Q: What does r2SCAN+rVV10 give for BaSrCo4O6 [C2/m] (remark: doubtful: the cell and its end members may not have kept one structure)?
A: The energy relative to the composition-weighted average of SrCo2O3 and BaCo2O3 in their Cmmm forms is 5.460 meV per atom.